First-principles data

At the RPBE//rev-vdW-DF2 level, the reaction Al(iPr-amd)Cl2* → AlCl2* + iPr-amd* on Al-terminated θ-CuAl2(001) (iPr-amd: N,N'-diisopropylacetamidinate) (remark: this method puts whole depositions too far uphill) shows a ΔEr (each adsorbed species calculated separately) of -0.97 eV. According to r²SCAN+rVV10, a Re atom occupying a Mo lattice site (ReMo) in 2H-molybdenum ditelluride (No. 194) has a Bader charge on Re for defect charge state q = +1 of 0.17 e and a Bader charge on Re for defect charge state q = 0 of 0.18 e. At the r²SCAN+rVV10 on rescaled rev-vdW-DF2 geometries level, inward diffusion of O at the Cu(100) surface (1.7 O atoms/nm², from its most stable site up to 2.15 Å deep to that 2.15 to 4.3 Å deep) shows a zero-point-exclusive overall barrier height of 0.34 eV. According to optB88-vdW//r²SCAN+rVV10, the reaction ethanedithiol → C2H5S2* + H* (by S-H scission; ethanedithiol = 1,2-ethanedithiol) on pristine W(110) (A = 1.13 nm² per cell) (remark: r2SCAN+rVV10 missed its lab check on barriers) has a barrier height measured from the adsorbed state of 0.31 eV and an ETS relative to the separated reactants of -2.23 eV.